We ran RPBE//rev-vdW-DF2 on Rh(acac)(CO)2* → Rh(CO)2* + acac* on Rh(211) (acac: acetylacetonate) and found that its activation energy from the adsorbed reactant is 0.39 eV and its ETS relative to the gas-phase reactant is -1.30 eV.